{"compound": "lutetium carbodiimide", "space_group": "#155", "method": "r2SCAN", "ordinary refractive index": 1.694, "refractive index for light polarized along the c axis": 2.282}